Simulation summary

crystal & symmetry & system & experiment & theory & remark & calculated energy gap [eV] \\
\hline
Na2CdSnSe2S2 & C2 & - & - & HSE06 & - & 2.67 \\
Y$_{2}$InGaN$_{4}$ & Amm2, no. 38 & - & - & HSE06 & - & 1.58 \\
Al2B3N5 & I-4m2 & at 8 GPa & - & DD-PBE0 & - & 4.23 \\
IrO2 & P42/mnm & +2% uniaxial strain along [100] & unstrained IrO2 (rutile, P42/mnm): band gap = 0 eV (metallic, no gap) & HISS & - & 0.00 \\
LaPtGa$_{3}$ & I4mm, no. 107 & - & - & HSE06 & - & 0.00 \\
Rb$_{2}$PdO$_{2}$ & Immm, no. 71 & - & - & r2SCANh & - & 2.47 \\
Al$_{8}$N$_{5}$P$_{3}$ & P3m1, no. 156 & - & - & HSE06 & - & 0.00 \\
Al$_{3}$VO$_{4}$Cl$_{4}$ & Fmm2, no. 42 & - & - & r2SCAN0 & - & 4.64 \\
In$_{4}$SnO$_{8}$ & C2/m, no. 12 & uniaxial [001] strain of -2.4%, laterally clamped & - & DD-RSH-CAM & - & 4.27 \\
In2GaAl3Sb6 & P-4m2 & - & - & LDA & - & 0.28 \\
Ti$_{4}$WPd$_{3}$ & P4/mmm, no. 123 & - & - & HSE06 & - & 0.00 \\
MnGaO$_{3}$ & P6$_{3}$/mmc, no. 194 & - & - & HSE06 & doubtful: the run may have ended in a false, metastable or unconverged electronic or spin state & 0.00 \\
CaY$_{2}$TiO$_{6}$ & R3, no. 146 & cell parameters taken from CaIn$_{2}$TiO$_{6}$ & - & HSE06 & - & 5.46 \\
α-gallium(III) fluoride & - & - & band gap = 9.8 eV & HSE06@PBE & - & 7.32 \\
B11 TiAu & P4/nmm, no. 129 & under uniaxial strain of +2.4% in the [001] direction & - & r²SCAN & - & 0.00 \\
cubic BAs & F-43m & -1% uniaxial strain along [001] & unstrained BAs (zincblende, F-43m): band gap = 1.82 eV & GW (G0W0 from PBEsol) & - & 1.62 \\